Computed values

r²SCAN gives an O atom (bonded to 4 In; 3.94 Å from the defect) at an O vacancy (charge +2; the missing O was bonded to 2 In and 2 Zn; nearest metals Zn at 2.3 Å, In at 2.4 Å, In at 2.4 Å, Zn at 2.7 Å and In at 3.8 Å) in In-Zn-O in the amorphous phase (In:Zn at. ratio 5:1) (remark: not checked against measurements; a learned potential made the glass; without the cell's charged background, about 0.2 eV higher per unit of positive charge; with the core hole its sign may differ) an O 1s BE shift (initial state only) vs. mean O BE of the defect-free film of 0.39 eV and an initial-state ΔBE(O 1s) vs. the same atom without the defect of 0.31 eV.

HSE06 gives Al on In's site next to Al on In's site in bixbyite In2O3 (Ia-3) (charge +1, spin 1/2, on the In site with 6 O at a mean 2.18 Å and the In site with 6 O at a mean 2.19 Å, about C1 symmetry, nucleus: In with 6 O at 2.17 to 2.22 Å, 3.88 Å from the atom with the most spin) (remark: the isotropic part lacks core polarization) an indium-115 isotropic HFC constant of -49.1 MHz and an anisotropic ¹¹⁵In hyperfine interaction constant b (A∥ = a + 2b) of 1.93 MHz.

DD-PBE0 on HSE06 geometries predicts that a Si_Hf-V_O pair in hafnium oxide (HfO2) (Pca2_1, orthorhombic) (charge +1, spin 1/2, on the O site with 4 Hf at a mean 2.18 Å, about C1 symmetry, nucleus: Hf with 6 O at 2.02 to 2.26 Å, with the most spin) (remark: hardly checked against measurements for such a metal; the electron may be partly the host's own; the orbital term is left out, and may be large; the isotropic part lacks core polarization) has an isotropic hyperfine coupling constant of ¹⁷⁷Hf of 156 MHz and a dipolar ¹⁷⁷Hf hyperfine coupling constant T (A∥ = a_iso + 2T) of 12.1 MHz.

r²SCAN predicts that an O atom (bonded to 3 Ga; 2.81 Å from the defect) at an O vacancy holding two H (charge +2; as one H on metal and a hydroxyl; the missing O was bonded to 3 Ga; nearest metals Ga at 1.9 Å, Ga at 1.9 Å, Ga at 3.1 Å, Ga at 3.8 Å and Ga at 3.9 Å) in amorphous In-Ga oxide (In:Ga = 1:5) (remark: not checked against measurements; a learned potential made the glass; without the cell's charged background, about 0.2 eV higher per unit of positive charge; with the core hole its sign may differ) has an O 1s BE shift (initial state only) vs. mean O BE of the defect-free film of 0.60 eV and an initial-state ΔBE(O 1s) vs. the same atom without the defect of 0.13 eV.

ωB97M-V/C-PCM//B3LYP-D4 gives the aqueous cleavage of the Ge-O bond of Ge(OH)3-OGe(OH)3 (a cluster model of GeO2) by water (6 further explicit waters, in pure water, associative path) (remark: this method missed its lab check) a Gibbs free energy of the product complex relative to the separated reactants at 25 °C of 16.1 kJ/mol.

r²SCAN on HSE06 geometries gives the point defect Si_Y in cubic yttrium oxide (charge 0, spin 1/2, on the Y site with 6 O at a mean 2.28 Å, about C1 symmetry, nucleus: O with 4 Y at 2.21 to 2.31 Å, 2.31 Å from the atom with the most spin) (remark: this charge is never the stable one) a ¹⁷O quadrupole coupling constant of -0.97 MHz and a site spin magnetisation (Voronoi-cell integration) of 0.039 electrons.

r²SCAN predicts that an O atom (bonded to 1 Ga and 2 Zn; 3.45 Å from the defect) at an O vacancy holding one H (charge -1; as H on metal; the missing O was bonded to 1 Ga and 2 Zn; nearest metals Zn at 1.5 Å, Ga at 1.6 Å, Zn at 1.9 Å, Ga at 3.2 Å and Zn at 3.2 Å) in Ga-Zn-O in the amorphous phase (Ga:Zn at. ratio 1:2) (remark: not checked against measurements; a learned potential made the glass; metals trap two of the electrons, and in HSE06 such forms are almost never as stable as charge +1; without the cell's charged background, about 0.2 eV higher per unit of positive charge; with the core hole its sign may differ) has an O 1s BE shift (initial state only) vs. mean O BE of the defect-free film of -0.24 eV and an initial-state ΔBE(O 1s) vs. the same atom without the defect of -0.06 eV.

ωB97M-V/C-PCM//B3LYP-D4 gives the reaction in water of the H2PO4⁻ anion with the silicon nitride model compound SiH(OH)2-NHSiH3 to break the Si–N bond (3 further explicit waters, etchant at 1 mol/L, an alternative to the lowest path found, associative path) (remark: this method missed its lab check; rough, as a constrained structure stands in for a saddle; ωB97M-V's Si-N barriers are far below those from measured etch rates) a ΔG‡(25 °C, largest rise from reactants or any earlier minimum) of 65.8 kJ/mol.

rev-vdW-DF2 predicts that AbbA CbA stacking of ZrSSe (Se-Zr-S, bottom to top) on GaSe (sites lettered from the bottom, anions in capitals, strained to a common lattice) (remark: not checked against measurements; sensitive to the choice of valence shells) has an E − E(AbbA BaC) of -19.37 meV per unit cell and a van der Waals gap (distance between facing atomic planes) of 3.053 Å.

r²SCAN+rVV10 predicts that the reaction Ge-S + H2 → Ge-H + H-S of one molecule with one Ge-S bond in amorphous GeS2 network (at one 2.25 Å bond picked for a low transition state, with the attacked Ge bonded to 4 S, and the leaving S to 2 Ge at an angle of 104° to the bond, with the molecule beside it, before it reacts) (remark: a learned potential made the glass; other bonds change too; the molecule is no longer intact at the start) has a distance between the attacked Ge and the leaving S of 4.04 Å, a separation between the Ge under attack and the incoming molecule's attacking H of 6.70 Å, an internuclear distance r between the attacking and transferred H atoms of the molecule of 0.75 Å and a S···H distance (leaving atom to transferred atom) of 6.36 Å.

r²SCAN predicts that the point defect Na_Ga in wurtzite gallium nitride (P6_3mc, hexagonal) (charge -1, Cs but nearly C3v symmetry, local vibrational mode: the 2nd highest of 8, mostly of atoms other than the defect's Na) (remark: a nearby empty level may soften the modes too much; may lie within the host's longitudinal optical band) has a harmonic vibrational wavenumber of 758 cm-1.

LAK on r²SCAN geometries gives a Ga atom (neighbours O at 1.85, 1.85 and 1.91 Å; nearest metal In at 3.16 Å; 1.86 Å from the defect) with the most spin in its sphere at an O vacancy with one H 2.6 Å away (charge 0; as H on metal; the missing O was bonded to 2 In and 1 Ga; the metals nearest to the vacant site are Ga at 1.9 Å, In at 2.3 Å, In at 2.3 Å, Ga at 3.0 Å and In at 3.4 Å) in In-Ga-O in the amorphous phase (In:Ga at. ratio 3:1) (remark: not checked against measurements; a learned potential made the glass; the isotropic part lacks core polarization; this form is never the stable one in HSE06) an isotropic hyperfine parameter for ⁶⁹Ga of 2312 MHz, a ⁶⁹Ga principal HFCC (smallest in magnitude) of 2233 MHz, a ⁶⁹Ga hyperfine tensor eigenvalue of second-largest magnitude of 2236 MHz and a largest-magnitude ⁶⁹Ga A-tensor principal component of 2465 MHz.

r²SCAN+rVV10 gives a single Cr adatom on bare monoclinic ZrO2(-111) an adatom–O bond length (shortest) at the most stable site of 2.01 Å, an adatom height at the lowest-energy site, relative to the outermost atom of the clean surface of 0.34 Å, a Bader charge at the lowest-energy site of 0.77 e and a magnitude of the adatom's Hirshfeld magnetic moment (spin only) at the lowest-energy site of 3.77 μB.

binary-encounter-Bethe (BEB) theory on G0W0 levels//ωB97X-D3(BJ) predicts that gaseous BF2I (name: difluoroiodoborane) (remark: not checked against measurements) has an electron-impact total ionization cross section (TICS) at 100 eV of 8.30 Å², an electron-impact total ionization cross section (TICS) at 200 eV of 6.75 Å², an electron-impact total ionization cross section (TICS) at 500 eV of 4.09 Å² and an electron-impact total ionization cross section (TICS) at 1000 eV of 2.52 Å².

harmonic transition-state theory on r²SCAN+rVV10//rev-vdW-DF2 gives CH3OH* → CH2OH* + H* on Rh(211) at an hfac precoverage of 1.7 nm⁻² (1.78 nm² cell, hfac: hexafluoroacetylacetonate) (remark: the same calculation in rev-vdW-DF2 missed its lab check on clean surfaces' barriers; the layer has a lower arrangement that the search missed; the layer rearranges into a higher form than its reference, and a lower one may exist; the search may have missed a lower arrangement of the layer; the slab's lower magnetic state isn't used) a log10 of the forward rate coefficient in s⁻¹ at 200 °C of 8.6, a log10 of the forward rate coefficient in s⁻¹ at 300 °C of 9.1, a log10 of the forward rate coefficient in s⁻¹ at 400 °C of 9.5 and a log10 of the reverse rate coefficient in s⁻¹ per surface site at 300 °C, for unit coverages of the reacting species of 7.3.

rev-vdW-DF2//r²SCAN+rVV10 predicts that the reaction O-In(acac)2* + H2O → O-In(OH)(acac)* + Hacac (co-reactant's ligand exchange; following O-H* + In(acac)3 → O-In(acac)2* + Hacac; the grafted In is bonded to two O of the surface) on amorphous InGaZnO4 with 6.9 OH groups per square nanometer (1.16 nm² cell) (remark: r2SCAN+rVV10 missed its lab check on barriers; a higher saddle may lie on the way; one patch of a glass that a learned potential made; the path ends above the lowest product, and the step's own rise may be far lower) has an Ea,overall incl. desorption (largest energy increase from any state to a later one) of 1.97 eV.

PBEsol at r²SCAN's lattice predicts that a F_O-Si_Ge pair in α-quartz germanium dioxide (charge +1, C1 symmetry, local vibrational mode: the highest of 9) (remark: its lab check passed, but had no case like this; may lie within the host's longitudinal optical band) has a harmonic vibrational wavenumber of 1012 cm-1.

r²SCAN gives the point defect Co_Nb in niobium disilicide (NbSi2) (P6_222, hexagonal) a Co Bader charge of -0.01 e, a magnetic moment on the Co atom of 1.02 μB, a relaxation volume of -6.9 Å3, a minimum Co-Si distance of 2.54 Å and a minimum Co-Nb distance of 3.25 Å.

DD-PBE0 on HSE06 geometries gives a F_O-Ge_La pair in hexagonal lanthanum oxide (P-3m1, trigonal) (charge +1, spin 1/2, on the O site with 6 La at a mean 2.73 Å, about Cs symmetry, nucleus: La with 7 O at 2.36 to 2.78 Å, 3.92 Å from the atom with the most spin, mean of 2 alike) (remark: this charge is never the stable one; the isotropic part lacks core polarization) an isotropic hyperfine constant a_iso of ¹³⁹La of 9.55 MHz and a b(¹³⁹La) (A∥ = a_iso + 2b) of 1.37 MHz.

HSE06 ΔSCF on r²SCAN+rVV10 geometries gives an N atom (bonded to 2 N, and to Ti of the surface) of intact adsorbed benzotriazole on hydroxylated anatase TiO2(001), with 4.7 terminal OH per nm² (coverage 0.78 per nm²) (remark: its lab check passed, but had no case like this; the real surface's full reconstruction is left out) an EB(N 1s) (adsorbate-free surface E_vac = 0, calibrated to one experimental line) of 406.57 eV.

r²SCAN predicts that C diffusion along the coincidence interface of Ru(0001) with Si-terminated 3C-SiC(111) (matched at 4:3 surface cells, rotated by 30°, SiC strained by 1.4% and 1.4%) (remark: this method missed its lab check; an idealized interface) has a relative energy of substitutional C, referenced to the most stable C state there of 1.24 eV and a ΔE(C_i) relative to the most stable C state there of 0.00 eV.

PBEsol gives the (30-32)[1-210] symmetric tilt grain boundary in hcp Hf (remark: not checked against measurements; may depend on the cell's size) a separation energy of 3.44 J/m^2.

PBEsol gives (100) cleavage through a layer of interstitial H in iron (Fe) (Im-3m, cubic) (3.22 H per nm² or 1 per 4 primitive cells of the plane, neutral cell, cut between atomic planes 1.39 Å apart, with H in the crystal before cleaving) a H Bader charge of -0.36 e, a minimum H-Fe distance of 1.633 Å, a magnetic moment on the H atom of 0.02 μB and a sheet-normal dilatation of 0.07 Å.

transition-state theory on r²SCAN+rVV10 predicts that one N2 molecule in amorphous SnO2 network (at one cell's bottleneck, in a ring of 5 Sn and 5 O atoms, centred 1.64 Å from the nearest atom of the undisturbed glass, closest contact N to O 2.26 Å) (remark: not checked against measurements; a learned potential made the glass; bonds of the glass change; for the intact gas, which may also react with the glass; uncertain by an order of magnitude or more; a real film may be far more permeable) has a log₁₀[P/(mol m⁻¹ s⁻¹ Pa⁻¹)] (that cell, dilute gas, 25 °C) of -84.1, a log₁₀[P/(mol m⁻¹ s⁻¹ Pa⁻¹)] (that cell, dilute gas, 200 °C) of -58.8 and a log₁₀[P/(mol m⁻¹ s⁻¹ Pa⁻¹)] (that cell, dilute gas, 400 °C) of -45.9.